| compound | symmetry | system | method | theoretical band gap [eV] |
|---|---|---|---|---|
| Cd2GePbAs4 | No. 42 | - | DFT (LDA) | 0.00 |
| TiSnSb (010) surface | No. 70 | 12.1 Å film | hybrid DFT (HSE06) | 0.00 |
| CaPdBN (100) surface | No. 129 | 5.6 Å film | r²SCAN+SOC | 0.00 |
| RhPt4 | - | (110) slab, about 9 Å thick ({210} on the underlying cubic axes), with Pd for the outermost Pt | hybrid DFT (HSE06) | 0.00 |
| RbO8 (100) surface | No. 12 | 14.0 Å film | TM | 0.00 |
| La2Sc2Ge2N (100) surface | No. 139 | 8.7 Å film | hybrid DFT (HSE06) | 0.00 |
| ZrTa2Ir2Ga2 (10-11) surface | No. 166 | 11.1 Å film | OFR2 | 0.00 |
| Mg5Bi | - | (10-10) slab, about 8 Å thick ({11-20} on the underlying hexagonal axes), with Al for the outermost Mg | HSEsol | 0.00 |
| CoPt | - | (10-10) slab, about 9 Å thick, with Pd for the outermost Pt | hybrid DFT (HSE06) | 0.00 |
| Hf4C3N (110) surface | No. 123 | 6.9 Å film | hybrid DFT (HSE06) | 0.00 |
| Hf2ZrCoCu2Al3 (010) surface | No. 38 | 5.6 Å film | HSE12s | 0.00 |
| Ta5Fe | No. 123 | - | mBEEF | 0.00 |
| Zr2O2TeS | No. 74 | - | B1WC | 1.89 |
| Ge3O4 | - | (010) slab, about 12 Å thick, with Se for the outermost O | DFT (r2SCAN) | 0.00 |
| In2AlGa3Se6 | No. 8 | - | HSE06+D3 | 1.95 |
| HfNiGe (110) surface | No. 216 | 12.3 Å film | HSE03 | 0.26 |